Computed values

formula, functional, remark, decadic logarithm of the forward rate coefficient in s⁻¹ at 200 °C, decadic logarithm of the forward rate coefficient in s⁻¹ at 300 °C, decadic logarithm of the forward rate coefficient in s⁻¹ at 400 °C, log10 of the reverse reaction rate per site in s⁻¹ at unit coverages and 300 °C, "log10 γ at 300 °C, γ = reaction probability per gas-surface collision"
C₂H₂* → CHC* + H* on Ru(101̄1), harmonic transition-state theory on optB88-vdW//rev-vdW-DF2, the same calculation in rev-vdW-DF2 missed its lab check on barriers, 8.3, 9.2, 9.8, 6.3, 0.0